DFT results

Task: estimate the DFT-PBE result for an isolated sheet of CuO$_2$Sn (+4.5% in-plane uniaxial strain perpendicular to the shortest lattice vector) (remark: doubtful).
Answer: density of states within about 0.2 eV of the Fermi level 0.345 states/eV per atom

Measurements on unstrained Tm (P63/mmc) find a saturation moment per atom of 7.14 μB (extrapolated to 0 K).
Task: estimate the DFT-PBE result for hcp thulium ((0001) in-plane biaxial strain of +3%, no out-of-plane cell relaxation).
Answer: net moment 1.13 μB per atom

Task: estimate the r2SCAN+D3(BJ)-ATM result for LiNbS$_3$ [R3c] (ε$_{biax}$ = -1.5% in the (0001) plane).
Answer: volume 18.8 Å³ per atom

Q: What does MACE-MPA-0 (machine-learned potential) give for Co$_2$FeMnNi$_4$ [Pmm2] (uniaxially strained by +1% along [100])?
A: The energy relative to the unstrained cell is 0.486 meV/atom and the uniaxial stress, positive in tension is 1.403 GPa.

Task: estimate the DFT-PBE result for CdPbSSe [P3m1].
Answer: energy of formation -0.48 eV per atom

Task: estimate the PBE+U result for Ni3Bi4O6F6 [I-43m].
Answer: computed gap between filled and empty bands at the mesh's k-points, which can be wider than the band gap (0 if under 0.1 eV) 2.59 eV

Q: What does Stillinger-Weber (force field) give for Zn2STe [P63mc]?
A: The volume is 24.3 Å³ per atom.

Q: What does DFT-PBEsol give for HfN$_3$NbZr [I4mm] (ε$_{biax}$ = +1% in the (001) plane)?
A: The lattice constant a is 3.193 Å, the lattice constant c is 13.43 Å, the density is 9.810 g/cm³, the mean distance to the nearest neighbour is 2.208 Å, the shortest distance from Zr to its first shell of neighbours is 2.184 Å and the longest distance from Zr to its first shell of neighbours is 2.322 Å.

Task: estimate the DFT-r2SCAN result for Mg$_2$SeTe$_3$Zn$_2$ [Fmm2] (uniaxially strained by -0.5% along [100]).
Answer: computed band gap 2.04 eV

Task: estimate the GFN1-xTB (tight binding) result for B$_3$N$_2$P [Cm].
Answer: computed band gap 2.64 eV

Q: What does EAM (force field) give for ReW$_3$ [Pm$\bar{3}$n] (ε$_{biax}$ = -3% in the (001) plane)?
A: The energy relative to the unstrained cell is 26.08 meV/atom and the mean in-plane stress, positive in tension is -9.555 GPa.

Q: What does DFT-r2SCAN give for HfIr$_2$ [Fd$\bar{3}$m]?
A: The computed band gap is 0.00 eV.

Q: What does PET-OMat-S (machine-learned potential) give for AlGaInP$_3$ [P3m1]?
A: The energy of formation is -0.40 eV per atom.

Task: estimate the DFT-PBE result for Cu6InAuS4 [R-3] (remark: doubtful).
Answer: density of states within about 0.4 eV of the Fermi level 0.211 states/eV per atom

Task: estimate the PBE+U result for Ba$_5$BiO$_{10}$V$_2$ [Cm].
Answer: lattice constant a 7.992 Å, lattice constant b 8.081 Å, lattice constant c 10.24 Å and β of the conventional cell 112.8 °

Task: estimate the DFT-PBE result for Cd4NiSe5 [R3m] (at 2 GPa).
Answer: net moment 0.10 μB per atom

Task: estimate the DFT-PBEsol result for DyNbS$_4$ [I$\bar{4}$m2] (P = 3 GPa).
Answer: lattice constant a 4.977 Å, lattice constant c 10.60 Å, density 4.851 g/cm³ and mean distance to the nearest neighbour 2.441 Å

Q: What does DFT-PBE give for Pb$_5$STe$_4$ [I4/mmm] (ε$_{biax}$ = -0.75% in the (001) plane)?
A: The mean electron mass is 0.19 electron masses.

Task: estimate the DFT-r2SCAN result for a sheet of PbHgSe2 (+0.75% biaxial strain in its plane).
Answer: lowest optical phonon at the zone centre (negative if imaginary) 11.42 cm⁻¹

Task: estimate the DFT-PBEsol result for BN$_2$Sb [P3m1] (P = 4 GPa).
Answer: lattice constant a 2.858 Å, lattice constant c 5.776 Å, density 6.526 g/cm³, mean distance to the nearest neighbour 1.722 Å and mean distance from the Sb site to its 4 nearest neighbours 2.220 Å

Task: estimate the DFT-r2SCAN result for Al$_3$AsSb$_2$ [Cm].
Answer: energy of formation -0.35 eV per atom

Task: estimate the DFT-PBEsol result for HfO$_8$Ti$_2$Zr [Cmm2] (uniaxially strained by -1% along [100]).
Answer: computed band gap 2.36 eV

Q: What does rev-vdW-DF2 give for GeSc$_4$Te$_7$ [P$\bar{3}$m1] (ε$_{biax}$ = +0.8% in the (0001) plane)?
A: The volume is 29.5 Å³ per atom.

Task: estimate the DFT (LDA) result for PbGe3 [Cmcm] (on the lattice of SnGe3) (remark: without LO-TO splitting).
Answer: top optical phonon 283 cm⁻¹